Formula	Symmetry	Case	Method	Result
silver indium telluride (010)	#33	4.5 Å film	r²SCAN	electron affinity 3.59 eV
Ta2Pt2SiGe	Pm	-	HSE	bulk modulus 210 GPa
ZrPt2Se4Te2	#8	-	rVV10	formation energy -0.58 eV per atom
Nb3Ru4Cu (100)	#139	8.8 Å film	r2SCAN+rVV10+SOC	density of states within about 0.2 eV of the Fermi level 0.643 states/eV per atom